Calculations on Nb3TaP4 [Pm] with MACE-MPA-0 (machine-learned potential) yield a frequency of the lowest Γ-point optical mode (negative values denote imaginary frequencies) of 61.02 1/cm.

With PBE, we obtain for AlGa2InO6 [Cm] a frequency of the lowest Γ-point optical mode (negative values denote imaginary frequencies) of 69.19 1/cm.

With MACE-MPA-0 (machine-learned potential), we obtain for Al2Ga4SbAs5 [P3m1] a frequency of the lowest Γ-point optical mode (negative values denote imaginary frequencies) of 33.33 1/cm.

With MACE-MPA-0 (machine-learned potential), we obtain for VWO4 [P2/c] a frequency of the lowest Γ-point optical mode (negative values denote imaginary frequencies) of -93.92 1/cm.

Calculations on h-boron nitride [P6_3/mmc] with optB88-vdW yield a frequency of the lowest Γ-point optical mode (negative values denote imaginary frequencies) of 27.84 1/cm.

Calculations on SnCdSTe [R3m] with MACE-MPA-0 (machine-learned potential) yield a frequency of the lowest Γ-point optical mode (negative values denote imaginary frequencies) of 49.20 1/cm.

With PBEsol, we obtain for Sn2Pd2TiZr [P-4m2] (P = 2 GPa) a frequency of the lowest Γ-point optical mode (negative values denote imaginary frequencies) of 102.7 1/cm.

With PET-OMat-S (machine-learned potential), we obtain for Al2NiRh [P4/mmm] a frequency of the lowest Γ-point optical mode (negative values denote imaginary frequencies) of 146.6 1/cm.

Calculations on Al3As2Sb [Imm2] (ε_biax = +1% in the (001) plane) with PBEsol yield a frequency of the lowest Γ-point optical mode (negative values denote imaginary frequencies) of 72.68 1/cm.

With r²SCAN, we obtain for AlIn2As3 [I-4m2] (ε_biax = -1.2% in the (110) plane) a frequency of the lowest Γ-point optical mode (negative values denote imaginary frequencies) of 52.92 1/cm.

Calculations on diindium selenide [I4/mmm] with PBE+D3(BJ) yield a frequency of the lowest Γ-point optical mode (negative values denote imaginary frequencies) of 70.83 1/cm.

Calculations on Al5InP6 [P3m1] with MACE-MPA-0+D3(BJ) (machine-learned potential) yield a frequency of the lowest Γ-point optical mode (negative values denote imaginary frequencies) of 46.54 1/cm.